Calculated properties

Ca3Pt4Si2 (space group C2/m) by r²SCAN → resistivity–mean free path product along the worst axis 47.8 ×10⁻¹⁶ Ω m²
orthorhombic HfNbP (space group Pnma) by r²SCAN → resistivity–mean free path product along the worst axis 23.8 ×10⁻¹⁶ Ω m²